First-principles data

Crystal, Symmetry, Functional, Remark, HSE06 band gap volume deformation potential [eV], Rate of change of the HSE06 band gap with pressure [meV per GPa]
Br6Cs2ErTl, "P2_1/c, #14", "HSE06, on r²SCAN+rVV10's cells", 4f levels left out, 3.48, -215.9